compound	case	functional	remark	barrier for the same area of wall without the defect [eV]
Gd in place of Hf at the head-to-tail 90° domain wall on (011) in polar orthorhombic (Pca21) Hf0.5Zr0.5O2	a twin that exchanges b and c, by the operation (a,c,b), cations ordered in planes that alternate along a, charge -1, defect at (0, 0, 0) of the non-polar parent's cell, one defect per 75 Å² of wall, wall moving with oxygen staying in its cation tetrahedron	r2SCAN on r2SCAN+rVV10 geometries	not checked against measurements	0.054
Ge substituting for Ga at the 180° domain wall on (21-30) in wurtzite GaN	IDB*-type boundary kinked every 2½ cells, advancing by displacement of its kinks, defect in the +1 charge state, 87 Å² of wall per defect	HSE06 on r2SCAN+rVV10 geometries	not checked against measurements	1.137